formula & system & method & remark & change in the vacuum energy level from the adsorbate-free to the adsorbate-covered surface [eV] \\
\hline
α-cristobalite SiO₂(101) surface with 4.9 single silanol groups per nm² & reacted Ti(NEtMe)4 (turned into C12H33N4Ti (with H from the slab, on O)), surface concentration Γ = 0.61 nm⁻² & r²SCAN on r²SCAN+rVV10 geometries & other products may be lower & -0.71 \\
hydroxyl-terminated α-Al₂O₃(0001) at a bridging OH coverage of 15.3 nm⁻² & adsorbed product of the step O-H* + SiHCl3 → O-SiHCl2* + HCl, surface concentration Γ = 0.73 nm⁻² & r²SCAN on r²SCAN+rVV10 geometries & the product may have lower forms & 0.77 \\
hydroxylated (1̄11) face of monoclinic-phase HfO₂ bearing 2.3 terminal and 2.3 bridging OH groups per square nanometer & intact adsorbed SiMe3(NMe2), surface concentration Γ = 0.76 nm⁻² & r²SCAN on r²SCAN+rVV10 geometries & - & -0.56 \\